Calculated properties

At the r2SCANh level, stannite Cu₂HgGeTe₄ in No. 121 shows a net magnetic moment μ of 0.00 Bohr magnetons per atom. According to r2SCAN+rVV10, Sr2LaBiO6 in P21/c has a net magnetic moment μ of 0.00 Bohr magnetons per atom. At the r2SCANh level, Ga₁₆SbAs₁₁P₄ in No. 121 shows a net magnetic moment μ of 0.00 Bohr magnetons per atom. According to r²SCAN, K₂AgVS₄ in No. 70 has a net magnetic moment μ of 0.00 Bohr magnetons per atom. According to r2SCAN+rVV10, Li₂Sn₂Se₃ in No. 14 has a net magnetic moment μ of 0.00 Bohr magnetons per atom. According to r²SCAN, Rh₂Be₂Zn in No. 127 has a net magnetic moment μ of 0.00 Bohr magnetons per atom. At the r²SCAN level, GdCo2Ni2B in Cmm2 (remark: the magnetic order is undecided) shows a net magnetic moment μ of 0.83 Bohr magnetons per atom. At the r2SCAN+rVV10 level, Cu₂In₂Te₃S in No. 5 shows a net magnetic moment μ of 0.00 Bohr magnetons per atom. According to r²SCAN, Ba₁₃Nb₁₄O₄₂ in No. 2 has a net magnetic moment μ of 0.00 Bohr magnetons per atom. According to r2SCAN+rVV10, K₂In₂Sb₃ in No. 14 has a net magnetic moment μ of 0.00 Bohr magnetons per atom. At the r²SCAN level, Pd₂AgBi in No. 225 shows a net magnetic moment μ of 0.00 Bohr magnetons per atom. According to r²SCAN, Ca₃Ni₄Ga₄ in No. 217 has a net magnetic moment μ of 0.00 Bohr magnetons per atom. At the r2SCANh level, Mg₈Hg₄Zn₄TeS₁₅ in No. 8 shows a net magnetic moment μ of 0.00 Bohr magnetons per atom. At the r²SCAN level, MgSi in No. 11 shows a net magnetic moment μ of 0.00 Bohr magnetons per atom. At the r2SCANh level, Mg₃₂Si₁₅B in No. 229 shows a net magnetic moment μ of 0.00 Bohr magnetons per atom. At the r²SCAN level, titanium diphosphide in No. 62 shows a net magnetic moment μ of 0.00 Bohr magnetons per atom. At the r2SCAN+rVV10 level, CuHgTe₂ in No. 122 shows a net magnetic moment μ of 0.00 Bohr magnetons per atom. At the r²SCAN level, Aurivillius-phase SrBi2Ta2O9 in Cmc21 shows a net magnetic moment μ of 0.00 Bohr magnetons per atom. At the r²SCAN level, ZrSn₂O₆ in No. 136 shows a net magnetic moment μ of 0.00 Bohr magnetons per atom. At the r²SCAN level, V₄P₃ in No. 63 shows a net magnetic moment μ of 0.00 Bohr magnetons per atom. According to r²SCAN, GaAl7Ta16O48 in Fmmm has a net magnetic moment μ of 0.00 Bohr magnetons per atom. According to r²SCAN, PrRu₂B in No. 62 (remark: 4f moments left out) has a net magnetic moment μ of 0.00 Bohr magnetons per atom. According to r2SCAN+rVV10, ZrCuSn in No. 62 has a net magnetic moment μ of 0.00 Bohr magnetons per atom. According to r2SCAN+rVV10, Be2(BO3)(OH)·H2O in P1 has a net magnetic moment μ of 0.00 Bohr magnetons per atom. According to r²SCAN, Ta₅GeSi₂ in No. 140 has a net magnetic moment μ of 0.00 Bohr magnetons per atom. At the r²SCAN level, La₅Si₄ in No. 92 (remark: the magnetic order is undecided) shows a net magnetic moment μ of 0.22 Bohr magnetons per atom. According to r2SCAN+rVV10, Sc₅Ge₂Te₂ in No. 64 (remark: the magnetic order is undecided) has a net magnetic moment μ of 0.22 Bohr magnetons per atom. At the optB86b-vdW level, ordered Zr₀.₅Ti₀.₅S₃ in No. 6 shows a net magnetic moment μ of 0.00 Bohr magnetons per atom. According to r2SCAN+D4, LaBiOSe₂ in No. 129 has a net magnetic moment μ of 0.00 Bohr magnetons per atom. According to r2SCAN+rVV10, CsRu₂S₂ in No. 139 has a net magnetic moment μ of 0.00 Bohr magnetons per atom. At the r²SCAN level, Sc₂TiRh₅B₂ in No. 127 shows a net magnetic moment μ of 0.00 Bohr magnetons per atom. At the r²SCAN level, Fe₆Co in No. 166 shows a net magnetic moment μ of 2.50 Bohr magnetons per atom.